Simulation summary

tetragonal pentatungsten trisilicide (W5Si3) (space group I4/mcm, No. 140), native W interstitial (W_i), lowest-energy non-dumbbell interstitial found, in an open site
functional: PBEsol + dilute-defect thermodynamics with r²SCAN vibrations
remark: not checked against measurements
log10 c_eq (per lattice site) at 400 °C, stoichiometric composition: -41.3
base-10 logarithm of the equilibrium number of defects per lattice site at 400 °C in off-stoichiometric material with 0.2 at.% excess silicon: -43.5
base-10 logarithm of the equilibrium number of defects per lattice site at 400 °C in off-stoichiometric material with 0.2 at.% excess tungsten: -40.2